CaO₃Sr₂ [P3̄m1, trigonal] / WC+SOC / mean electron effective mass 0.53 electron masses
titanium dioxide (TiO₂) [Fd3̄m, cubic], at the lattice parameters of GeO₂ / DFT-PBE / mean distance to the nearest neighbour 1.725 Å / mean distance from the Ti site to its 4 nearest neighbours 1.725 Å